| Compound | Space group | System | Method | Result | observed |
|---|---|---|---|---|---|
| ZrGaH3 | C2/c, monoclinic | - | PBEsol | lattice parameter along the a axis 3.494 Å; cell parameter along the b axis 10.70 Å; unit-cell edge length c 5.453 Å | - |
| PdTe2 | Pa-3, cubic | - | r²SCAN | lattice parameter along the a axis 6.669 Å; crystallographic density Dx 8.098 g/cm3; average nearest-neighbour interatomic distance 2.762 Å; minimum interatomic distance 2.762 Å | PdTe2 (Cd(OH)2 (C6) type, P-3m1): density 8.3 g/cm³ (single crystal, X-ray density) |
| Au3TaS2Te2 | Cmm2, orthorhombic | Sb_S, 1 in every 8, with -0.8% equibiaxial strain parallel to (010) in the ordered crystal's frame | LDA | lattice parameter along the a axis 8.106 Å; cell parameter along the b axis 8.767 Å; unit-cell edge length c 5.881 Å; average distance from the dopant site to its 4 nearest neighbors 2.673 Å; relative change in volume per atom 0.161 % | - |
| LaScAl2O6 | Imm2 | - | r²SCAN | lattice parameter along the a axis 5.300 Å; cell parameter along the b axis 7.413 Å; unit-cell edge length c 5.227 Å | - |